Computed values

- Rh3Se8 (R-3): rev-vdW-DF2 N(E) within ~0.4 eV of EF 0.326 states/eV per atom
- BaPb3Cu4Te8 (I4mm): r2SCAN N(E) within ~0.4 eV of EF 0.192 states/eV per atom
- Nb (Im-3m), Pd substituting for Nb, 1 in 32: optPBE-vdW N(E) within ~0.4 eV of EF 1.361 states/eV per atom
- TaRh (P4/nmm): LDA N(E) within ~0.4 eV of EF 0.855 states/eV per atom
- Y5SnSe4 (I4/m): r2SCAN N(E) within ~0.4 eV of EF 0.408 states/eV per atom
- ZrNiCuSi2 (I-4m2): r2SCAN N(E) within ~0.4 eV of EF 0.286 states/eV per atom
- ScPdIn5 (P4/mmm), V_Sc⁰, 28 atoms/cell: PBEsol N(E) within ~0.4 eV of EF 0.364 states/eV per atom
- PtAu (P4/nmm), neutral Pt-on-Au antisite, 36-atom cell: SG4 N(E) within ~0.4 eV of EF 0.942 states/eV per atom